Simulation summary

Ga2In2As3Sb (P3m1)
functional: PET-OMat-S (machine-learned potential)
shear modulus (Hill average): 26.94 GPa
Young's modulus (Hill average): 68.18 GPa
elastic constant C11: 85.97 GPa
elastic constant C12: 34.66 GPa
elastic constant C13: 22.41 GPa
elastic constant C33: 105.6 GPa

PtCoAl (C2/m)
functional: MACE-MPA-0 (machine-learned potential)
shear modulus (Hill average): 62.36 GPa
Young's modulus (Hill average): 168.8 GPa
Poisson's ratio (Hill average): 0.353
longitudinal speed of sound in a polycrystal: 4.861 km/s
transverse speed of sound in a polycrystal: 2.314 km/s
elastic Debye temperature: 326.6 K

In2AlN2P (P3m1)
functional: PET-OMAD-S (machine-learned potential)
shear modulus (Hill average): 37.52 GPa
Young's modulus (Hill average): 101.0 GPa
elastic constant C11: 156.8 GPa
elastic constant C12: 82.90 GPa
elastic constant C13: 72.82 GPa
elastic constant C33: 214.0 GPa

Ta2Nb2C3 (C2/m)
functional: PET-MAD-S 1.6 (machine-learned potential)
shear modulus (Hill average): 123.4 GPa
Young's modulus (Hill average): 312.8 GPa
Poisson's ratio (Hill average): 0.267
longitudinal speed of sound in a polycrystal: 5.928 km/s
transverse speed of sound in a polycrystal: 3.341 km/s
elastic Debye temperature: 476.5 K

Mg2Fe3Ge (R-3m)
functional: PET-OMat-S (machine-learned potential)
shear modulus (Hill average): 57.73 GPa
Young's modulus (Hill average): 144.5 GPa
elastic constant C11: 175.1 GPa
elastic constant C12: 54.38 GPa
elastic constant C13: 57.36 GPa
elastic constant C33: 185.2 GPa

Ba2HfOS3 (Immm)
functional: SevenNet-0+D3(BJ) (machine-learned potential)
shear modulus (Hill average): 34.53 GPa
Young's modulus (Hill average): 89.94 GPa
Poisson's ratio (Hill average): 0.302
longitudinal speed of sound in a polycrystal: 4.647 km/s
transverse speed of sound in a polycrystal: 2.473 km/s
elastic Debye temperature: 286.2 K

Sr2SnTe3 (P-3m1), on the lattice of Ca2SnTe3
functional: MACE-MPA-0 (machine-learned potential)
shear modulus (Hill average): 24.09 GPa
Young's modulus (Hill average): 62.07 GPa
elastic constant C11: 79.29 GPa
elastic constant C12: 25.44 GPa
elastic constant C13: 40.31 GPa
elastic constant C33: 69.95 GPa

Al4GaN4As (I-4m2)
functional: PET-MAD-S 1.6 (machine-learned potential)
shear modulus (Hill average): 82.20 GPa
Young's modulus (Hill average): 211.0 GPa
elastic constant C11: 262.8 GPa
elastic constant C12: 96.17 GPa
elastic constant C13: 125.9 GPa
elastic constant C33: 238.6 GPa

SrMgPd2Zn (I-4m2)
functional: PET-MAD-S 1.6 (machine-learned potential)
shear modulus (Hill average): 23.33 GPa
Young's modulus (Hill average): 62.54 GPa
elastic constant C11: 85.41 GPa
elastic constant C12: 44.20 GPa
elastic constant C13: 57.96 GPa
elastic constant C33: 108.0 GPa

cobalt(II) metaphosphate (P-31m)
functional: SevenNet-l3i5 (machine-learned potential)
remark: not the ground state
shear modulus (Hill average): 73.98 GPa
Young's modulus (Hill average): 192.5 GPa
elastic constant C11: 412.1 GPa
elastic constant C12: 166.9 GPa
elastic constant C13: 41.67 GPa
elastic constant C33: 232.1 GPa

AuAlGeSe4 (I-4)
functional: r2SCAN
shear modulus (Hill average): 20.59 GPa
Young's modulus (Hill average): 52.86 GPa
elastic constant C11: 57.86 GPa
elastic constant C12: 27.90 GPa
elastic constant C13: 33.59 GPa

NiAgRu6 (P2/m)
functional: MACE-MPA-0 (machine-learned potential)
shear modulus (Hill average): 128.8 GPa
Young's modulus (Hill average): 327.7 GPa
Poisson's ratio (Hill average): 0.272
longitudinal speed of sound in a polycrystal: 6.001 km/s
transverse speed of sound in a polycrystal: 3.357 km/s
elastic Debye temperature: 461.1 K